DFT results

AuPd2In2 (space group I4mm)
functional: DFT (r2SCAN)
electronic DOS in a window of about ±0.2 eV centered on the Fermi energy: 0.373 states/eV per atom

SrFeAlSe4 (space group P4/nbm)
functional: MACE-MPA-0 (machine-learned potential)
elastic modulus C44: 9.95 GPa
polycrystalline Poisson's ratio ν (Hill average): 0.304
polycrystalline longitudinal sound velocity: 3.190 km/s
transverse sound velocity v_t of the polycrystalline aggregate: 1.692 km/s
Debye temperature from elastic constants: 187.3 K